Calculated properties

We ran HSE06 on interstitial carbon close to the interface of SiO₂ with the (11-20) face of 4H-SiC (0.7 Å into the amorphous SiO2 from interface 2, bonded to 1 C + 1 O at charge +2, bonded to 1 C + 1 O + 1 Si at charge -2) (remark: one site in one model; shallow levels aren't counted) and found that its stable charge state q at E_F = E_V (4H-SiC) is 2 e and its stable charge q for a Fermi energy at the 4H-SiC conduction-band edge is -1 e.